First-principles data

DFT-r2SCAN run on Ni2RuZnN in P4/mmm finished: average interband ε₂ between 800 and 2500 nm = 26
DFT-r2SCAN run on C1 Fe1 Y2 Zn1 in P4/mmm finished: average interband ε₂ between 800 and 2500 nm = 22
DFT-r2SCAN run on P1 Pd1 Y1 in P6_3/mmc finished: average interband ε₂ between 800 and 2500 nm = 8.1
DFT-r2SCAN run on Ga1 Ge1 Pt4 Sc2 in Amm2 finished: average interband ε₂ between 800 and 2500 nm = 19
DFT-r2SCAN run on Al3 Ni2 Pt1 in P-3m1 finished: average interband ε₂ between 800 and 2500 nm = 7.4
DFT-r2SCAN run on Ga10 Nd3 Ni1 in Pmmm finished: average interband ε₂ between 800 and 2500 nm = 31
DFT-r2SCAN run on TiV2Co in Immm finished: average interband ε₂ between 800 and 2500 nm = 39
DFT-r2SCAN run on VRu2Ir in P1 finished: average interband ε₂ between 800 and 2500 nm = 71
DFT-r2SCAN run on Ga5 Rh1 Sc1 in P4/mmm finished: average interband ε₂ between 800 and 2500 nm = 28
DFT-r2SCAN run on HfIrPtZn in I-4m2 finished: average interband ε₂ between 800 and 2500 nm = 12
DFT-r2SCAN run on C4 Nb1 Sc2 U1 in P2/m finished: average interband ε₂ between 800 and 2500 nm = 12
DFT-r2SCAN run on Hf2 Pd3 in C2/m finished: average interband ε₂ between 800 and 2500 nm = 33
DFT-r2SCAN run on Ge4 Pd2 Sr3 in C2/m finished: average interband ε₂ between 800 and 2500 nm = 15
DFT-r2SCAN run on B1 S4 Sc5 in I4/m finished: average interband ε₂ between 800 and 2500 nm = 4.6
r2SCAN+U run on Cr1 O4 Ru1 in Cmmm finished: average interband ε₂ between 800 and 2500 nm = 7.1
DFT-r2SCAN run on Cu1 Ge2 Mg1 Sr1 in I-4m2 finished: average interband ε₂ between 800 and 2500 nm = 10